| compound | symmetry | method | remark | ratio of bulk to shear moduli (K/G) | speed of sound (longitudinal) [km s⁻¹] | transverse acoustic velocity [km s⁻¹] | average sound velocity [km s⁻¹] | T_Debye [K] | minimum lattice thermal conductivity κ_min [W m-1 K-1] |
|---|---|---|---|---|---|---|---|---|---|
| CaLaSr2Te4 | P2/m | r2SCAN+rVV10 | metallic, and in good metals electrons carry most of the heat | 1.70 | 3.87 | 2.22 | 2.47 | 225 | 0.43 |
| Cr4HfMo | F-43m | DFT-r2SCAN | metallic, and in good metals electrons carry most of the heat | 3.29 | 5.86 | 2.72 | 3.07 | 381 | 1.1 |
| Ge2SnSr5 | I4/mcm | DFT-r2SCAN | metallic, and in good metals electrons carry most of the heat | 1.33 | 3.93 | 2.41 | 2.66 | 243 | 0.46 |
| HgK6Se4 | P6_3mc | r2SCAN+rVV10 | - | 2.36 | 3.11 | 1.62 | 1.81 | 168 | 0.34 |
| Pd2SrZn5 | Immm | DFT-r2SCAN | metallic, and in good metals electrons carry most of the heat | 3.07 | 3.60 | 1.71 | 1.93 | 217 | 0.56 |
| Mg6ScY | P4/mmm | DFT-r2SCAN | metallic, and in good metals electrons carry most of the heat | 1.43 | 5.87 | 3.53 | 3.90 | 406 | 0.88 |
| Ru2Ta6Ti | C2/m | DFT-r2SCAN | metallic, and in good metals electrons carry most of the heat | 2.46 | 4.80 | 2.47 | 2.76 | 321 | 0.83 |
| CaThP2 | R-3m | r2SCAN+rVV10 | - | 1.54 | 5.08 | 3.00 | 3.32 | 336 | 0.71 |
| F5LaV | C2/c | r2SCAN+U | - | 3.15 | 5.37 | 2.54 | 2.85 | 332 | 0.88 |
| F5GaSn | Immm | DFT-r2SCAN | - | 3.73 | 5.02 | 2.23 | 2.52 | 299 | 0.84 |
| C10H11ClO2 | P-1 | r2SCAN+rVV10 | - | 2.28 | 3.69 | 1.94 | 2.17 | 309 | 0.96 |
| B4CaFe4 | P4_2/n | DFT-r2SCAN | metallic, and in good metals electrons carry most of the heat | 1.25 | 7.79 | 4.85 | 5.34 | 725 | 2.0 |
| Al2Au4Zr3 | C2/m | DFT-r2SCAN | metallic, and in good metals electrons carry most of the heat | 2.34 | 4.36 | 2.28 | 2.55 | 288 | 0.72 |
| CrGa2 | P4/mmm | DFT-r2SCAN | metallic, and in good metals electrons carry most of the heat | 1.39 | 4.82 | 2.92 | 3.23 | 373 | 0.89 |
| Hf9Mo4Si | P63/mmc | DFT-r2SCAN | metallic, and in good metals electrons carry most of the heat | 2.30 | 4.36 | 2.29 | 2.56 | 281 | 0.68 |
| Mo5ScW4 | P4/mmm | DFT-r2SCAN | metallic, and in good metals electrons carry most of the heat | 2.10 | 5.41 | 2.92 | 3.26 | 383 | 0.98 |
| CoMn2NPt | P4/mmm | DFT-r2SCAN | metallic, and in good metals electrons carry most of the heat | 1.95 | 5.21 | 2.88 | 3.21 | 417 | 1.2 |
| NbRu2Sc | Fm-3m | DFT-r2SCAN | metallic, and in good metals electrons carry most of the heat | 2.09 | 6.20 | 3.35 | 3.74 | 442 | 1.1 |
| Pu2P3N7 | P21212 | DFT-r2SCAN | - | 1.71 | 6.52 | 3.74 | 4.15 | 540 | 1.5 |
| V2MoTe5Se | Cm | r2SCAN+rVV10 | - | 1.62 | 3.01 | 1.75 | 1.95 | 198 | 0.42 |
| Gd4Al4O11 | P1 | DFT-r2SCAN | - | 1.60 | 6.68 | 3.90 | 4.33 | 582 | 1.6 |
| AlHfPd6 | P4/mmm | DFT-r2SCAN | metallic, and in good metals electrons carry most of the heat | 2.53 | 4.97 | 2.53 | 2.83 | 341 | 0.91 |
| PdTh | Pnma | DFT-r2SCAN | metallic, and in good metals electrons carry most of the heat | 5.73 | 3.37 | 1.27 | 1.44 | 148 | 0.39 |
| MnSe7Y4 | Cm | r2SCAN+rVV10 | - | 2.13 | 4.54 | 2.44 | 2.72 | 278 | 0.62 |